{"compound": "HfO2", "space_group": "Pca21", "system": "C on O's site next to La on Hf's site, charge +1, at a 4-fold site of O, C1 symmetry", "method": "r2SCAN", "mean distance from C to 2 O neighbours (for the defect's C) [Å]": 1.506, "net spin moment [μB]": 0}
{"compound": "monoclinic Ga2O3", "system": "carbon on the oxygen site complexed with lithium on the gallium site, charge +2, at a 6-fold site of Ga, 3-fold site of O and a 4-fold site of O, C1 symmetry", "method": "HSE06 at r²SCAN's lattice", "remark": "the structure may be metastable in r2SCAN", "mean distance from C to 2 O neighbours (for the defect's C) [Å]": 1.282, "mean distance from Li to 2 O neighbours (for the defect's Li) [Å]": 1.844}
{"compound": "m-ZrO2", "system": "aluminum on the zirconium site complexed with carbon on the oxygen site, charge state +2, 3-fold coordinated O site, C1 symmetry", "method": "r2SCAN", "mean distance from C to 2 O neighbours (for the defect's C) [Å]": 1.365, "mean distance from Al to 3 O neighbours (for the defect's Al) [Å]": 1.864, "net spin moment [μB]": 1}